First-principles data

Crystal, Method, Remark, Longest Ta-Cl bond length within the adsorbate [Å], Ta-N bond length within the adsorbate [Å]
adsorbed Ta(CH3)3(NH3)Cl2 on ε-TaN(10-11) (N termination), rev-vdW-DF2, "some starts fell apart, so it may be short-lived", 2.71, 2.31